crystal & functional & remark & ΔE for adatom–surface atom exchange [eV] \\
\hline
a single Mo adatom on Cu(100) with Al in a quarter of its top layer & r²SCAN+rVV10 & the added element's arrangement is assumed & -0.691 \\